When YHgTc2O8 [P-3m1, no. 164] is calculated with r2SCAN+rVV10, the ΔH_f is -1.8 eV per atom.
In the lab, GeTe (R3m) shows a formation enthalpy of -32.64 kJ/mol (298 K). When GeTe [Pmmn] is calculated with r2SCAN+rVV10, the ΔH_f is 0.0 eV per atom.
We ran r2SCAN on Ba6AuIn2N [P21/c] and found that its ΔH_f is -0.6 eV per atom.
When Ba2CuZnSb2F14 [C2/c, no. 15] is calculated with r2SCAN, the ΔH_f is -2.9 eV per atom.